Calculated properties

r²SCAN gives ordered Sr0.2Ca0.8S (#12) a band gap pressure coefficient of -37.9 meV/GPa, a theoretical hydrostatic deformation potential of the gap (dE_g/dlnV) of 2.24 eV, a theoretical hydrostatic deformation potential of the lowest direct gap (dE/d ln V) of 1.36 eV and a modulus of hydrostatic compression of 59.1 GPa.
r²SCAN predicts that Ba3Ca2Ag2 (#12) has a mean Bader basin volume V_Bader of Ba of 40.1 Å^3, a mean Bader basin volume V_Bader of Ca of 32.0 Å^3 and a mean Bader basin volume V_Bader of Ag of 53.6 Å^3.
r²SCAN predicts that CrTi2Se4 (#12) has a chromium 3d occupation number per atom of 4.8, an occupied Cr 3d band center relative to the Fermi level of -2.51 eV, a titanium 3d occupation number per atom of 2.8, an occupied Ti 3d band center relative to the Fermi level of -2.44 eV, a selenium 4p occupation number per atom of 4.6 and an occupied Se 4p band center relative to the Fermi level of -3.83 eV.
r2SCAN+rVV10 predicts that ordered Ba0.5Sr0.5PdAs (#164) has a modulus of elasticity in shear of 30.6 GPa, an elastic modulus (E) of 80.2 GPa, a Poisson coefficient of 0.31, a mass per unit volume of 6.62 g/cm³, a modulus of hydrostatic compression of 67.9 GPa and an A_U of 0.35.
r²SCAN predicts that MnCoAs (#62) has a magnetic moment at the Mn site of 3.69 μ_B, a magnetic moment at the Co site of -0.63 μ_B and a magnetic moment at the As site of -0.05 μ_B.
r²SCAN gives LiAcO2 (#63) a NN Li–O separation of 1.86 Å and a NN Ac–O separation of 2.56 Å.
r²SCAN gives ScNiCuZn (F-43m) an E_f of -0.31 eV/atom.
r²SCAN gives Y5Ga2Ge (#140) an unscreened Drude ħω_p of 1.74 eV, a minimum unscreened plasma energy over polarizations of 1.50 eV, a ħω of the lowest plasmon of 13.74 eV, a plasmonic figure of merit −ε′/ε″ at 633 nm of 0.33, an opaque-surface solar absorptance α_sol of 48 % and a visible light transmission (VLT) through a 10 nm film of 42 %.
r²SCAN gives HfNiAs (#187) an E_f of -0.84 eV/atom.
r²SCAN predicts that AgMgF6 (#163) has a V/N of 12.2 Å3/atom.
r2SCAN+rVV10 gives C10H10Br2Cu2N2 (#2) an E(VB) − E(VB−1) of 0.05 eV.
r2SCAN+rVV10 gives SrSn2Bi2 (#11) a worst-axis ρ_0λ of 47.1 ×10⁻¹⁶ Ω m².
r²SCAN predicts that La3ZnAl3 (#12) has a plasma energy ħω_p of 1.80 eV, a root mean square (RMS) electron velocity on the Fermi surface of 2.39 ×10⁵ m/s, a resistivity–mean free path product (ρλ) of 40.0 ×10⁻¹⁶ Ω m², a lowest Drude plasma frequency of 1.67 eV, a maximum Drude plasma frequency of 1.99 eV and a figure of merit ρλ along the optimal transport axis of 35.4 ×10⁻¹⁶ Ω m².
r2SCAN+rVV10 gives C20H18N2O8 (#2) an E(VB) − E(VB−1) of 0.02 eV.
r²SCAN predicts that Pd12Pt6Sn (#148) has an E_f of -0.13 eV/atom.
r²SCAN gives ScHf2Rh (#71) a Fermi-level DOS projected onto Sc 3d orbitals (per eV per Sc atom) of 0.48, a Fermi-level DOS projected onto Hf 5d orbitals (per eV per Hf atom) of 0.63 and a Fermi-level DOS projected onto Rh 4d orbitals (per eV per Rh atom) of 0.32.
r²SCAN gives TaNbMo2 (P4/mmm) a mean Bader basin volume V_Bader of Ta of 15.6 Å^3, a mean Bader basin volume V_Bader of Nb of 15.0 Å^3 and a mean Bader basin volume V_Bader of Mo of 18.0 Å^3.
r²SCAN predicts that Ca4Zn (#139) (remark: metallic, and in good metals electrons carry most of the heat) has a bulk-to-shear modulus ratio of 1.56, a longitudinal sound velocity of 4.38 km/s, a transverse sound velocity of 2.58 km/s, a mean sound velocity v_m of 2.85 km/s, a Debye temperature T_D of 259 K and a minimal lattice thermal conductivity (k_min) of 0.49 W/mK.
r²SCAN predicts that MnPd3Cu4 (Immm) has an elastic modulus c11 of 202 GPa, an elastic modulus c12 of 136 GPa, an elastic modulus c13 of 143 GPa, an elastic modulus c22 of 214 GPa, an elastic modulus c23 of 137 GPa and an elastic modulus c33 of 206 GPa.
r2SCAN+U shifted to the HSE06 gap predicts that BaBi3Fe3TiO12 (#146) has an energy at which direct absorption first reaches 1 per micrometre of 3.61 eV, a theoretical onset energy in excess of the band gap E_g of 0.07 eV, an energy at which direct absorption first reaches 10 per micrometre of 3.83 eV, a linear absorption coefficient (direct transitions, 589 nm) of 0.00 per μm and an ideal PCE at 0.5 μm absorber thickness (direct transitions only) of 0.8 %.
r²SCAN gives Ca2Pt3CuGa4 (P-4m2) a width of the hyperbolic frequency range of 0.00 eV and an absorptive part ε_2 of the interband dielectric function averaged from 800 to 2500 nm of 49.
r2SCAN+rVV10 gives Rb2MgGaSb2 (Ibam) a spectral reflectance R(λ) at 450 nm of 32 %, a spectral reflectance R(λ) at 550 nm of 38 %, a spectral reflectance R(λ) at 633 nm of 41 % and a spectral reflectance R(λ) at 650 nm of 40 %.
r2SCAN+rVV10 gives K2HgHCl5 (#36) a V_zz at the H nucleus of 1.09 ×10²¹ V/m², a H-site field-gradient asymmetry parameter of 0.04, a H quadrupolar coupling constant C_Q (absolute value) of 0.076 MHz and a highest nuclear quadrupole resonance frequency of hydrogen of 0.057 MHz.
r2SCAN + SOC gives LuYSi2O7 (#5) a bandgap (r2SCAN, SOC included) of 5.32 eV.